GGA-PBEsol predicts that AgAl5 (Pmmn) (at 1.5 GPa) has a DOS within ~0.4 eV of E_F of 0.396 states/eV per atom. r2SCAN+D4 predicts that AsGa₂N (Cm, No. 8) (+1% biaxial strain parallel to (001), zero out-of-plane strain) has a DOS within ~0.4 eV of E_F of 0.054 states/eV per atom.